Simulation summary

crystal & symmetry & case & theory & remark & result \\
\hline
α-Al2O3 & R-3c & Co on Al's site, net spin 0 μB at charge 0 and 1 μB at charge -1, in a metastable form at charge -1 & r²SCAN & a lower electronic state was found; such values missed their lab check & relaxation energy in charge state 0, from the equilibrium geometry of charge state -1 1.35 eV; Huang–Rhys factor for lattice relaxation after the charge-state change -1 → 0, evaluated in charge state 0 18; effective mode energy in charge state 0, one-dimensional 0/-1 configuration coordinate 66 meV; relaxation energy in charge state -1, from the equilibrium geometry of charge state 0 1.41 eV; Huang–Rhys factor for lattice relaxation after the charge-state change 0 → -1, evaluated in charge state -1 20; effective mode energy in charge state -1, one-dimensional 0/-1 configuration coordinate 63 meV \\
alpha-quartz silicon(IV) oxide & - & sulfur incorporated on the oxygen sublattice complexed with fluorine incorporated on the oxygen sublattice, N↑ − N↓ equivalent to 1 μB at q = 0 and 0 μB at q = -1, higher-lying local minimum at q = 0 & HSE & it has rearranged away from the named sites; one charge is never the lowest (negative U); such values missed their lab check & relaxation energy in charge state 0, from the equilibrium geometry of charge state -1 1.81 eV; relaxation energy in charge state -1, from the equilibrium geometry of charge state 0 3.31 eV \\
cubic yttrium sesquioxide & - & vanadium incorporated on the yttrium sublattice, Y site with O coordination number 6 and average bond distance 2.28 Å, supercell moment 1 μB for charge +3, 0 μB for charge +2 & HISS & such values missed their lab check & relaxation energy in charge state +3, from the equilibrium geometry of charge state +2 1.41 eV; Huang–Rhys factor for lattice relaxation after the charge-state change +2 → +3, evaluated in charge state +3 40; effective mode energy in charge state +3, one-dimensional +3/+2 configuration coordinate 31 meV; relaxation energy in charge state +2, from the equilibrium geometry of charge state +3 1.47 eV; Huang–Rhys factor for lattice relaxation after the charge-state change +3 → +2, evaluated in charge state +2 41; effective mode energy in charge state +2, one-dimensional +3/+2 configuration coordinate 31 meV \\
monoclinic hafnium(IV) oxide & P2_1/c & missing oxygen atom complexed with nitrogen incorporated on the oxygen sublattice, O sites: CN = 3 to Hf, d_avg = 2.08 Å, and CN = 3 to Hf, d_avg = 2.08 Å, M = 0 μB (q = +3), 1 μB (q = +2), metastable at q = +2 & HISS & one charge is never the lowest (negative U); such values missed their lab check & relaxation energy in charge state +3, from the equilibrium geometry of charge state +2 1.33 eV; Huang–Rhys factor for lattice relaxation after the charge-state change +2 → +3, evaluated in charge state +3 44; effective mode energy in charge state +3, one-dimensional +3/+2 configuration coordinate 26 meV; relaxation energy in charge state +2, from the equilibrium geometry of charge state +3 1.29 eV; Huang–Rhys factor for lattice relaxation after the charge-state change +3 → +2, evaluated in charge state +2 42; effective mode energy in charge state +2, one-dimensional +3/+2 configuration coordinate 26 meV \\
4H-SiC & P63mc & C on Si's site next to a vacancy of Si, on the hexagonal site of Si and the quasi-cubic site of Si, net spin 2 μB at charge 0 and 3 μB at charge -1, in a metastable form at charge 0 & r²SCAN & may be a broken-symmetry spin state; the spin is unsure; such values missed their lab check & relaxation energy in charge state 0, from the equilibrium geometry of charge state -1 0.22 eV; Huang–Rhys factor for lattice relaxation after the charge-state change -1 → 0, evaluated in charge state 0 3.0; effective mode energy in charge state 0, one-dimensional 0/-1 configuration coordinate 56 meV; relaxation energy in charge state -1, from the equilibrium geometry of charge state 0 0.22 eV; Huang–Rhys factor for lattice relaxation after the charge-state change 0 → -1, evaluated in charge state -1 3.0; effective mode energy in charge state -1, one-dimensional 0/-1 configuration coordinate 56 meV \\
zincblende zinc monosulfide & F-43m & missing zinc atom, N↑ − N↓ equivalent to 1 μB at q = -1 and 0 μB at q = -2 & HSE & one charge is never the lowest (negative U); such values missed their lab check & relaxation energy in charge state -1, from the equilibrium geometry of charge state -2 0.26 eV; Huang–Rhys factor for lattice relaxation after the charge-state change -2 → -1, evaluated in charge state -1 14; effective mode energy in charge state -1, one-dimensional -1/-2 configuration coordinate 15 meV; relaxation energy in charge state -2, from the equilibrium geometry of charge state -1 0.40 eV; Huang–Rhys factor for lattice relaxation after the charge-state change -1 → -2, evaluated in charge state -2 20; effective mode energy in charge state -2, one-dimensional -1/-2 configuration coordinate 18 meV \\
zincblende gallium monoarsenide & - & interstitial tungsten atom, N↑ − N↓ equivalent to 1 μB at q = +1 and 0 μB at q = 0 & r²SCAN & such values missed their lab check & relaxation energy in charge state +1, from the equilibrium geometry of charge state 0 0.17 eV; Huang–Rhys factor for lattice relaxation after the charge-state change 0 → +1, evaluated in charge state +1 14; effective mode energy in charge state +1, one-dimensional +1/0 configuration coordinate 11 meV; relaxation energy in charge state 0, from the equilibrium geometry of charge state +1 0.17 eV; Huang–Rhys factor for lattice relaxation after the charge-state change +1 → 0, evaluated in charge state 0 12; effective mode energy in charge state 0, one-dimensional +1/0 configuration coordinate 13 meV \\
wurtzite beryllium monoxide & P6_3mc & boron incorporated on the beryllium sublattice, N↑ − N↓ equivalent to 0 μB at q = +1 and 1 μB at q = 0 & DD-r2SCAN & one charge is never the lowest (negative U); from an extrapolated curve; such values missed their lab check & relaxation energy in charge state 0, from the equilibrium geometry of charge state +1 4.04 eV \\
anatase titanium(IV) oxide & - & aluminum incorporated on the titanium sublattice, N↑ − N↓ equivalent to 2 μB at q = +1 and 1 μB at q = 0 & HISS & the same atoms are lower as another defect; such values missed their lab check & relaxation energy in charge state +1, from the equilibrium geometry of charge state 0 1.45 eV; Huang–Rhys factor for lattice relaxation after the charge-state change 0 → +1, evaluated in charge state +1 32; effective mode energy in charge state +1, one-dimensional +1/0 configuration coordinate 40 meV; relaxation energy in charge state 0, from the equilibrium geometry of charge state +1 1.62 eV; Huang–Rhys factor for lattice relaxation after the charge-state change +1 → 0, evaluated in charge state 0 33; effective mode energy in charge state 0, one-dimensional +1/0 configuration coordinate 45 meV \\
ordered Hf0.5Zr0.5O2 & Pc & missing oxygen atom complexed with magnesium incorporated on the hafnium sublattice, O site, 2 Hf + 1 Zr neighbours at a mean 2.11 Å, net moment 1 μB at charge -1 and 0 μB at charge -2, metastable form at charge -2 & r²SCAN & such values missed their lab check & relaxation energy in charge state -1, from the equilibrium geometry of charge state -2 0.86 eV; Huang–Rhys factor for lattice relaxation after the charge-state change -2 → -1, evaluated in charge state -1 22; effective mode energy in charge state -1, one-dimensional -1/-2 configuration coordinate 30 meV; relaxation energy in charge state -2, from the equilibrium geometry of charge state -1 0.72 eV; Huang–Rhys factor for lattice relaxation after the charge-state change -1 → -2, evaluated in charge state -2 19; effective mode energy in charge state -2, one-dimensional -1/-2 configuration coordinate 28 meV \\
wurtzite AlN & P63mc & Li on Al's site, net spin 2 μB at charge 0 and 1 μB at charge -1 & r²SCAN & such values missed their lab check & relaxation energy in charge state 0, from the equilibrium geometry of charge state -1 0.45 eV; Huang–Rhys factor for lattice relaxation after the charge-state change -1 → 0, evaluated in charge state 0 6.8; effective mode energy in charge state 0, one-dimensional 0/-1 configuration coordinate 50 meV; relaxation energy in charge state -1, from the equilibrium geometry of charge state 0 0.51 eV; Huang–Rhys factor for lattice relaxation after the charge-state change 0 → -1, evaluated in charge state -1 6.9; effective mode energy in charge state -1, one-dimensional 0/-1 configuration coordinate 60 meV \\
diamond cubic elemental silicon & Fd-3m & silicon self-interstitial complexed with a gold substitutional, N↑ − N↓ equivalent to 1 μB at q = 0 and 0 μB at q = -1, higher-lying local minimum at q = -1 & HSE & it has rearranged away from the named sites; one charge is never the lowest (negative U); such values missed their lab check & relaxation energy in charge state 0, from the equilibrium geometry of charge state -1 0.01 eV; Huang–Rhys factor for lattice relaxation after the charge-state change -1 → 0, evaluated in charge state 0 0.23; effective mode energy in charge state 0, one-dimensional 0/-1 configuration coordinate 33 meV; relaxation energy in charge state -1, from the equilibrium geometry of charge state 0 0.01 eV; Huang–Rhys factor for lattice relaxation after the charge-state change 0 → -1, evaluated in charge state -1 0.23; effective mode energy in charge state -1, one-dimensional 0/-1 configuration coordinate 33 meV \\